crystal & system & theory & remark & result \\
\hline
amorphous HfO2 at zero adsorbate coverage & ligand transfer O* + MoF6 → O-MoF5* + F*, which hands F to a top Hf atom (originally bonded to 5 O), in-plane supercell area: 1.19 nm2 & r2SCAN+rVV10 & not checked against measurements; one patch of a glass that a learned potential made & reactant adsorption energy before reaction (negative means binding) -2.96 eV; reaction energy relative to the separated reactants -3.32 eV; product energy relative to the isolated reactants, at the most favourable site found -3.57 eV \\
Ge(110), with one H on each top Ge atom & etch step (*Ge)(*GeH)2Ge• + C2F6(g) → (*Ge)(*GeH)2GeF + CF3(CF2)(g) (the dangling bond taking F from C2F6), 1.36 nm² cell & RPBE//r2SCAN+rVV10 & not checked against measurements & E_ads of the reactant (negative if bound) 0.10 eV; energy of reaction for infinitely separated reactants and products 0.44 eV; energy change on forming the adsorbed products from the separated reactants 0.53 eV; energy required to desorb the volatile reaction product -0.10 eV \\
α-cristobalite SiO2(101) with 4.9 single silanols per nm² & reaction O-SiMe2Cl* + H2O → O-SiMe2(OH)* + HCl (co-reactant's ligand exchange; following O-H* + SiMe2Cl2 → O-SiMe2Cl* + HCl; the grafted Si is bonded to one O of the surface), 1.63 nm² cell & HSE06-D3(BJ)//r2SCAN+rVV10 with a ωB97M-V cluster correction & not checked against measurements & E_ads before reaction (negative = bound) -0.71 eV; energy of reaction ΔEr (reactants and products both separated) -0.15 eV; pre-desorption reaction energy E_rxn (vs. separated reactants) -0.57 eV; energy change on desorption of the product molecule (adsorbed → gas) 0.43 eV \\
(110)-oriented silicon in which every top surface atom carries one H atom & etch step (*Si)(*SiH)2Si• + HBr(g) → (*Si)(*SiH)2SiBr + H(g) (the dangling bond taking Br from HBr), lateral cell size: 1.25 nm² & HSE06-D3(BJ)//r2SCAN+rVV10 & not checked against measurements & E_ads of the reactant (negative if bound) -0.32 eV; energy of reaction for infinitely separated reactants and products 0.17 eV; energy change on forming the adsorbed products from the separated reactants 0.17 eV; energy required to desorb the volatile reaction product 0.00 eV \\
clean (10-10) facet of AlN & etch step *Al + *NH2 + HBr(g) → *Al-Br + NH3(g) (HBr turning NH2 into NH3; once the site has reacted with 2 HBr), lateral cell size: 0.93 nm² & RPBE//r2SCAN+rVV10 & not checked against measurements & E_ads of the reactant (negative if bound) -0.35 eV; energy of reaction for infinitely separated reactants and products 0.85 eV \\
(0001)-oriented beta-Si3N4 with surface concentrations of 6.0 NH2/nm2 and 6.0 NH/nm2 & reaction N-H* + Si(OMe)4 → N-Si(OMe)3* + MeOH (first ligand exchange), computational cell spanning 1.50 nm^2 & HSE06-D3(BJ)//r2SCAN+rVV10 & not checked against measurements & E_ads before reaction (negative = bound) -0.72 eV; energy of reaction ΔEr (reactants and products both separated) -0.21 eV; reaction energy from separated reactants to separated products at the most favorable site found -0.27 eV; pre-desorption reaction energy E_rxn (vs. separated reactants) -0.37 eV; energy change on desorption of the product molecule (adsorbed → gas) 0.16 eV \\
hydroxyl-covered β-Ga2O3(010) surface bearing 5.8 terminal and 5.8 bridging OH groups nm⁻² & reaction O-H* + Ti(OiPr)4 → O-Ti(OiPr)3* + iPrOH (first ligand exchange), 1.37 nm² simulation cell & RPBE//r2SCAN+rVV10 & not checked against measurements & reactant adsorption energy (negative if bound) 1.43 eV; E_rxn (separated products vs. separated reactants) 0.92 eV; reaction energy at the most stable site found, from separated reactants to separated products 0.60 eV; pre-desorption reaction energy, from separated reactants to adsorbed products 1.18 eV; energy needed to release the adsorbed product into the gas phase -0.26 eV \\
non-crystalline AlOF & ligand transfer F* + Ga(NMe2)3 → NMe2* + GaF(NMe2)2, which hands NMe2 to a top Al atom (originally bonded to 4 F and 2 O), in-plane supercell area: 1.39 nm2 & RPBE//r2SCAN+rVV10 & not checked against measurements; one site of one small amorphous model; the starting site has a lower form & reactant adsorption energy before reaction (negative means binding) -1.19 eV; reaction energy at infinite separation of both reactants and products 0.37 eV; energy of the adsorbed product state with respect to the separated reactants -0.24 eV; energy of the desorbed gaseous product relative to its adsorbed state 0.60 eV \\
(100) LiF surface & ligand transfer F* + AlH(CH3)2 → H* + AlF(CH3)2, which hands H to a top Li atom (originally bonded to 5 F), in-plane supercell area: 1.18 nm2 & r2SCAN+rVV10 & not checked against measurements & reactant adsorption energy before reaction (negative means binding) -1.36 eV \\
bare GaN(10-10) & reaction AlMe3 → AlMe2* + Me* (dissociative adsorption), computational cell spanning 0.99 nm^2 & RPBE//r2SCAN+rVV10 & not checked against measurements & E_ads before reaction (negative = bound) -0.59 eV; reaction energy ΔE (separated reactants → product) -1.52 eV; energy of reaction from the separated reactants to the product, minimized over the sites tried -1.69 eV \\
clean InN(0001)-(2×2) with In adatoms & reaction Ga(C2H5)3(g) → Ga(C2H5)2* + C2H5* (dissociative adsorption; Ga(C2H5)2 goes to the In adatom and C2H5 to the In rest atom) at an adatom and the nearest rest atom (bare In and bare In), 1.30 nm² simulation cell & RPBE//r2SCAN+rVV10 & not checked against measurements; its electronic state is in doubt & reactant adsorption energy (negative if bound) 0.25 eV; reaction energy from separated reactants to product 0.17 eV \\
fluorinated rutile TiO2(110), with 5.2 terminal F and 5.2 bridging F per nm² & etch step *TiF + HCl(g) → *TiF-Cl + H (on 1 O) (HCl splitting its H-Cl bond), 1.15 nm² cell & RPBE//r2SCAN+rVV10 & not checked against measurements; sensitive to the slab's thickness; the surface is metastable, as it has a lower form & reactant adsorption energy before reaction (negative means binding) 0.06 eV; reaction energy relative to the separated reactants 1.47 eV \\
CuCl(110) & ligand transfer Cl* + HCOOH → HCOO* + HCl, which hands HCOO to a top Cu atom (originally bonded to 3 Cl), 1.60 nm² cell & ωB97M-V//r2SCAN+rVV10 & not checked against measurements; the whole slab distorted, so it may not be the real surface & reactant adsorption energy before reaction (negative means binding) -0.49 eV; reaction energy at infinite separation of both reactants and products 0.72 eV; energy of the adsorbed product state with respect to the separated reactants 0.43 eV; energy of the desorbed gaseous product relative to its adsorbed state 0.29 eV \\
fluorinated ZnO(10-10) in the wurtzite structure, 11.9×10¹⁴ F/cm² & ligand transfer F* + BF2Cl → Cl* + BF3, which hands Cl to a top Zn atom (originally bonded to 4 F and 1 O), in-plane supercell area: 1.34 nm2 & r2SCAN+rVV10 & not checked against measurements; the surface is metastable, as it has a lower form & reactant adsorption energy before reaction (negative means binding) -1.11 eV; reaction energy at infinite separation of both reactants and products -1.18 eV; energy of the adsorbed product state with respect to the separated reactants -2.17 eV; energy of the desorbed gaseous product relative to its adsorbed state 0.99 eV \\
hydroxylated monoclinic ZrO2(001), with 7.5 bridging OH per nm² & reaction O-H* + TaCl5 → O-TaCl4* + HCl (first ligand exchange), 1.07 nm² cell & HSE06-D3(BJ)//r2SCAN+rVV10 & not checked against measurements & E_ads before reaction (negative = bound) -2.63 eV; energy of reaction ΔEr (reactants and products both separated) -1.10 eV; reaction energy from separated reactants to separated products at the most favorable site found -2.31 eV; pre-desorption reaction energy E_rxn (vs. separated reactants) -1.48 eV; energy change on desorption of the product molecule (adsorbed → gas) 0.38 eV \\
otherwise clean InP(111)A 2×2 surface & reaction AsH3(g) + Cl* → AsH2* + HCl(g) (exchange with a surface group; the molecule's H atom bonds to the surface group's Cl atom, and the rest of the molecule stays on the surface) at a surface In atom, with an H-terminated P neighbour, 1.80 nm² supercell & RPBE//r2SCAN+rVV10 & not checked against measurements & reactant adsorption energy (negative if bound) -0.07 eV; E_rxn (separated products vs. separated reactants) 0.94 eV; pre-desorption reaction energy, from separated reactants to adsorbed products 0.87 eV; energy needed to release the adsorbed product into the gas phase 0.06 eV \\
GeO2(110) (rutile, P4_2/mnm, clean surface) & etch step PF3(g) → F (on 1 Ge) + PF2 (on 1 O) (PF3 breaking its P-F bond), lateral cell size: 1.07 nm² & rev-vdW-DF2//r2SCAN+rVV10 & not checked against measurements; sensitive to the slab's thickness & E_ads of the reactant (negative if bound) -0.53 eV; product energy relative to the separated reactants -1.21 eV \\
amorphous InGaZnO4 with no terminating surface groups & reaction SiCl4 → SiCl3* + Cl* (dissociative adsorption), computational cell spanning 1.16 nm^2 & RPBE//r2SCAN+rVV10 & not checked against measurements; one patch of a glass that a learned potential made & E_ads before reaction (negative = bound) 0.44 eV; reaction energy ΔE (separated reactants → product) -1.19 eV; energy of reaction from the separated reactants to the product, minimized over the sites tried -1.67 eV \\
bare bixbyite In2O3(111) & ligand transfer O* + POCl3 → O-POCl2* + Cl*, which hands Cl to a top In atom (originally bonded to 5 O), 1.78 nm² cell & rev-vdW-DF2//r2SCAN+rVV10 & not checked against measurements & reactant adsorption energy before reaction (negative means binding) -0.68 eV \\
hydroxylated rutile SnO2 (110) surface with terminal and bridging OH densities of 4.7 and 4.7 nm⁻² respectively & reaction O-H* + Sn(OMe)4 → O-Sn(OMe)3* + MeOH (first ligand exchange), 1.29 nm² simulation cell & rev-vdW-DF2//r2SCAN+rVV10 & not checked against measurements; other bonds change too; sensitive to the slab's thickness & reactant adsorption energy (negative if bound) -1.53 eV; E_rxn (separated products vs. separated reactants) -0.47 eV; pre-desorption reaction energy, from separated reactants to adsorbed products -1.13 eV; energy needed to release the adsorbed product into the gas phase 0.66 eV \\
fluorinated α-Al2O3(0001) with 10.2×10¹⁴ F/cm² & ligand transfer F* + CCl4 → Cl* + CFCl3, which hands Cl to a top Al atom (originally bonded to 2 O and 2 F), in-plane supercell area: 1.37 nm2 & r2SCAN+rVV10 & not checked against measurements; the starting site has a lower form & reactant adsorption energy before reaction (negative means binding) -0.43 eV; reaction energy at infinite separation of both reactants and products -0.06 eV; energy of the adsorbed product state with respect to the separated reactants -0.41 eV; energy of the desorbed gaseous product relative to its adsorbed state 0.35 eV \\
GaF3(01-12) with one added GaF3 unit & ligand transfer F* + HCl → Cl* + HF, which hands Cl to the added Ga atom (originally bonded to 6 F), in-plane supercell area: 2.01 nm2 & ωB97M-V//r2SCAN+rVV10 & not checked against measurements & reactant adsorption energy before reaction (negative means binding) -0.26 eV; net reaction energy including product desorption, relative to the separated reactants, for the lowest-energy surface form found -0.36 eV \\
diamond(100)-(2×1) with 1 H per dimer carbon (2 per dimer) & etch step (*C)2(*CH)CH + H2O(g) → (*C)2(*CH)C(OH) + H2(g) (H2O replacing H), lateral cell size: 1.01 nm² & HSE06-D3(BJ)//r2SCAN+rVV10 & not checked against measurements & E_ads of the reactant (negative if bound) -0.11 eV; energy of reaction for infinitely separated reactants and products 0.91 eV; energy change on forming the adsorbed products from the separated reactants 0.84 eV; energy required to desorb the volatile reaction product 0.07 eV \\